{"formula": "cubic CsO4Cl", "sg": "F-43m", "measured": "CsO4Cl (orthorhombic, Pnma): formation enthalpy -434.6 kJ/mol (298 K)", "xc": "r²SCAN", "remark": "doubtful", "energy of formation [eV per atom]": -0.7}
{"formula": "orthorhombic lanthanum scandate", "sg": "Pnma, orthorhombic", "xc": "PBEsol", "energy of formation [eV per atom]": -3.6}
{"formula": "Pb5SeTe4", "sg": "I4/mmm, tetragonal", "xc": "PET-MAD-S 1.6 (machine-learned potential)", "energy of formation [eV per atom]": -0.5}
{"formula": "HfZr3CN3", "sg": "Amm2, orthorhombic", "xc": "optB88-vdW", "energy of formation [eV per atom]": -1.9}
{"formula": "NbPSe", "sg": "Immm", "xc": "SevenNet-0 (machine-learned potential)", "energy of formation [eV per atom]": -0.8}
{"formula": "Ga2Al2N3P", "sg": "P3m1, trigonal", "xc": "LDA", "remark": "doubtful: it includes the strain energy of another functional's geometry", "energy of formation [eV per atom]": -0.9}
{"formula": "InBiSbAsSeTe5", "sg": "Pm, monoclinic", "xc": "LDA", "remark": "doubtful: it includes the strain energy of another functional's geometry", "energy of formation [eV per atom]": -0.2}
{"formula": "MgCdSe2", "sg": "R3m, rhombohedral", "xc": "PBE", "energy of formation [eV per atom]": -0.9}
{"formula": "WMoSe4", "sg": "Pmmn, orthorhombic", "case": "nanosheet, thickness 1 layer", "xc": "PBE+D3(BJ)", "energy of formation [eV per atom]": -0.5}
{"formula": "InGa2Sb3", "sg": "P3m1, trigonal", "xc": "PET-OMat-S (machine-learned potential)", "energy of formation [eV per atom]": -0.1}
{"formula": "antifluorite potassium selenide", "measured": "formation enthalpy -395 kJ/mol, or -1.36 eV/atom (298 K)", "xc": "r²SCAN", "remark": "doubtful: it includes the strain energy of another functional's geometry", "energy of formation [eV per atom]": -1.3}
{"formula": "Ge2AsP", "case": "nanosheet", "xc": "revPBE", "energy of formation [eV per atom]": 0.0}
{"formula": "InGa5Te6", "sg": "Cm, monoclinic", "case": "nanosheet, thickness 1 layer", "xc": "PBE+D3(BJ)", "energy of formation [eV per atom]": -0.2}
{"formula": "W4TeS7", "case": "nanosheet", "xc": "PET-OMAD-S (machine-learned potential)", "energy of formation [eV per atom]": -0.6}
{"formula": "CdZnGeO4", "sg": "Pmma, orthorhombic", "xc": "PW91", "remark": "doubtful: it includes the strain energy of another functional's geometry", "energy of formation [eV per atom]": -1.4}
{"formula": "Ir2PdNiSi4", "sg": "Pm, monoclinic", "xc": "PBEsol", "energy of formation [eV per atom]": -0.7}
{"formula": "ZrOTe", "sg": "P213, cubic", "xc": "MACE-MPA-0 (machine-learned potential)", "energy of formation [eV per atom]": -2.1}
{"formula": "ScInSiGeO7", "sg": "P1, triclinic", "xc": "r²SCAN", "energy of formation [eV per atom]": -2.6}
{"formula": "Bi5SbSeTe8", "sg": "Cm, monoclinic", "xc": "PBE+D3(BJ)", "energy of formation [eV per atom]": -0.2}
{"formula": "SnPtSe4", "sg": "P2/m", "case": "sheet, 1 layer", "xc": "PET-OMAD-S (machine-learned potential)", "remark": "doubtful: it includes the strain energy of another functional's geometry", "energy of formation [eV per atom]": -0.4}
{"formula": "Si3GeC2O2S2", "sg": "P1", "xc": "LDA", "remark": "doubtful: it includes the strain energy of another functional's geometry", "energy of formation [eV per atom]": -0.8}
{"formula": "HgBrI", "sg": "P-4m2, tetragonal", "xc": "r2SCAN+D4", "remark": "doubtful: it includes the strain energy of another functional's geometry", "energy of formation [eV per atom]": -0.6}
{"formula": "FePdSi2", "sg": "P21", "xc": "PBE", "energy of formation [eV per atom]": -0.4}
{"formula": "Ag6In8BiSb", "sg": "Cm, monoclinic", "xc": "r2SCAN+rVV10", "energy of formation [eV per atom]": 0.0}
{"formula": "Mg2Ga3AlO8", "sg": "Cm, monoclinic", "xc": "optB88-vdW", "remark": "doubtful: it includes the strain energy of another functional's geometry", "energy of formation [eV per atom]": -2.6}
{"formula": "Sn3Si5", "sg": "I-42m, tetragonal", "xc": "LAK", "remark": "doubtful: it includes the strain energy of another functional's geometry", "energy of formation [eV per atom]": 0.7}
{"formula": "PtPd5Si3", "sg": "Amm2, orthorhombic", "xc": "MACE-MPA-0 (machine-learned potential)", "energy of formation [eV per atom]": -0.7}
{"formula": "YPt5", "sg": "P6/mmm", "xc": "vdW-DF-cx", "remark": "doubtful: it includes the strain energy of another functional's geometry", "energy of formation [eV per atom]": -0.6}
{"formula": "WHf2ReSe8", "sg": "Pmm2", "xc": "PBE+D3(BJ)", "energy of formation [eV per atom]": -0.7}
{"formula": "Co2Ni2GeSi3", "sg": "Pm", "xc": "PET-OMat-S (machine-learned potential)", "energy of formation [eV per atom]": -0.4}
{"formula": "Sc3InGa2N6", "sg": "C2/m, monoclinic", "xc": "r²SCAN", "remark": "doubtful: it includes the strain energy of another functional's geometry", "energy of formation [eV per atom]": -1.1}
{"formula": "potassium tetraselenoantimonate", "sg": "R3c, rhombohedral", "xc": "PBEsol", "energy of formation [eV per atom]": -0.8}